Simulation summary

Q: What does DD-PBE0 on HSE06 geometries give for a vanadium-on-Ti substitution in rutile (titanium dioxide) (charge -1, spin 1, about D2h symmetry, nucleus: Ti with 6 O at 1.89 to 2.00 Å, 2.92 Å from the atom with the most spin, mean of 2 alike) (remark: not checked against measurements)?
A: The CQ(⁴⁷Ti) is 18.4 MHz.

Task: estimate the harmonic transition-state theory on rev-vdW-DF2 result for AlHF* → AlH* + F* on the Al-terminated NiAl(100) surface (remark: this method missed its lab check on barriers).
Answer: log10(kf/s⁻¹) at 200 °C 7.5, log10(kf/s⁻¹) at 300 °C 8.3, log10(kf/s⁻¹) at 400 °C 8.8 and log10 kb (s⁻¹ per site, unit coverages) at 300 °C 5.6

Q: What does DFT (r2SCAN) give for the 11 non-hydroxyl O atoms (those within 4 Å of the defect) at interstitial H (charge -1; as a hydroxyl; nearest metals Zn at 2.4 Å, Zn at 2.5 Å, Zn at 2.5 Å, Zn at 2.5 Å and In at 3.1 Å) in amorphous In-Zn oxide (In:Zn = 1:2) (remark: not checked against measurements; a learned potential made the glass; it may ionize in a larger cell; metals trap two of the electrons, and in HSE06 such forms are almost never as stable as charge +1; includes a lasting rearrangement of the glass; without the cell's charged background, about 0.2 eV higher per unit of positive charge)?
A: The initial-state ⟨EB(defect) − EB(no defect)⟩ for the O 1s level of the same atoms is 0.03 eV.

Task: estimate the r2SCAN+rVV10//rev-vdW-DF2 result for SiH3N(CH3)2* dissociation to SiH2N(CH3)2* + H* on the (111) face of Si-terminated CoSi2 carrying 0.7 diisopropyl-diazabutadiene per nm² (1.49 nm² cell, iPr-dad: 1,4-diisopropyl-1,4-diazabutadiene) (remark: the same calculation in rev-vdW-DF2 missed its lab check on clean surfaces' barriers; any barrier to entering the layer is left out; the saddle is mainly another motion than the bond's breaking).
Answer: transition-state energy referenced to the vapor-phase reactant -0.53 eV